{"formula": "Li2Ni3O6", "sg": "C2/m", "xc": "r²SCAN+U", "magnetic moment per atom [μ_B/atom]": 0.00}